In experiments on BeO (P63mc), the thermal conductivity is 240 W/(m K) (298 K).
Task: estimate the r2SCAN meta-GGA result for BeO (F-43m).
Answer: mean lattice thermal conductivity at 300 K 415.8 W/(m K) and mean lattice thermal conductivity at 300 K with a single isotope of each element 427.4 W/(m K)

Q: What does r2SCAN meta-GGA give for LaZnGe2Si (I4mm)?
A: The calculated band gap is 0.0 eV.